Calculated properties

optB88-vdW//r2SCAN+rVV10 gives Mo(CO)6 adsorbed on a full inhibitor layer of trimethoxy(phenyl)silane (bound by SiPh(OMe)3 → SiC9H13O3* + ½ H2; 1.3 per nm²) on bare W(110) (1.48 nm² cell) (remark: not checked against measurements) a molecular adsorption energy (negative if bound) of -0.86 eV. RPBE//r2SCAN+rVV10 predicts that the reaction Hf(OtBu)4 → Hf(OtBu)3* + OtBu* (Hf(OtBu)4 = tetrakis(tert-butoxo)hafnium) on clean TiN(100) (1.78 nm² cell) (remark: not checked against measurements) has an adsorbed-product state energy with respect to the isolated reactants of 1.91 eV. transition-state theory on optB88-vdW//r2SCAN+rVV10 gives the reaction HfCp(NMe2)3 → C11H22HfN3* + H* (by C-H scission; HfCp(NMe2)3 = (cyclopentadienyl)tris(dimethylamido)hafnium) at a full inhibitor layer of (dimethylamino)dimethyl(octyl)silane (bound by SiMe2(nOct)(NMe2) → SiC12H28N* + ½ H2; 1.9 per nm²), less one molecule per cell, on bare Ru(0001) (1.57 nm² cell, gas at 10 Pa) (remark: not checked against measurements; the reference layer relaxed to a lower form; with estimated vibrations) an Arrhenius activation energy of the reaction from the adsorbed state at 250 °C of 0.97 eV, a common logarithm of the forward reaction rate coefficient (per second, from the adsorbed state) at 250 °C of -0.9, a decadic logarithm of the reverse reaction rate constant, k in s⁻¹, at 250 °C of 6.9 and a log10 of the probability of reaction per gas-surface collision at 250 °C of -6.9. transition-state theory on r2SCAN+rVV10 gives the reaction O-H* + Ru(tmm)(CO)3 → O-Ru(CO)3(tmm·H)* (Ru(tmm)(CO)3 = tricarbonyl(trimethylenemethane)ruthenium) at a full inhibitor layer of (dimethylamino)trimethylsilane (bound by SiMe3(NMe2) + H* → SiC3H9* + C2H7N; 2.5 per nm²), less one molecule per cell, on hydroxylated α-cristobalite SiO2(101) (4.9 single silanols/nm²) (1.63 nm² cell, gas at 10 Pa) (remark: not checked against measurements; the product can fall back, so it assumes a further step that takes 1 s; with estimated vibrations) a log10(r_net / s⁻¹) per site at 150 °C, competing reactions neglected of -7.4, a log10(r_net / s⁻¹) per site at 250 °C, competing reactions neglected of -8.4 and a log10(r_net / s⁻¹) per site at 350 °C, competing reactions neglected of -9.3. transition-state theory on rev-vdW-DF2//r2SCAN+rVV10 gives the reaction O-H* + Hf(OiPr)4 → O-Hf(OiPr)3* + iPrOH (Hf(OiPr)4 = tetraisopropoxohafnium) at a full inhibitor layer of aniline (bound by aniline + OH* → C6H6N* + H2O; 4.2 per nm²), less one molecule per cell, on amorphous HfO2 with 6.7 OH/nm² (1.19 nm² cell, gas at 10 Pa) (remark: not checked against measurements; a surface atom is drawn up, over an unknown barrier; crowded by its periodic images; from a constrained structure, not a true saddle; one patch of a glass that a learned potential made; the true top may be higher; with estimated vibrations) a log10(r_net / s⁻¹) per site at 150 °C, competing reactions neglected of -6.9, a log10(r_net / s⁻¹) per site at 250 °C, competing reactions neglected of -6.9 and a log10(r_net / s⁻¹) per site at 350 °C, competing reactions neglected of -6.8. transition-state theory on rev-vdW-DF2//r2SCAN+rVV10 gives the reaction MoCl5 → MoCl5* (between the inhibitors) at a full inhibitor layer of aniline (bound by aniline → C6H6N* + ½ H2; 3.7 per nm²) on clean Cu(110) (1.08 nm² cell, gas at 10 Pa) (remark: not checked against measurements; each molecule is taken to wait as the bound ion; from a constrained structure, not a true saddle; the adsorbed precursor is ionized, so this holds only at about one per cell; the top may be a constrained point on the way into the layer; with estimated vibrations) an Arrhenius activation energy of the reaction from the adsorbed state at 400 °C of 0.50 eV, a common logarithm of the forward reaction rate coefficient (per second, from the adsorbed state) at 400 °C of 8.4 and a log10 of the forward turnover frequency in s⁻¹ at 400 °C, neglecting the reverse reaction of 3.3.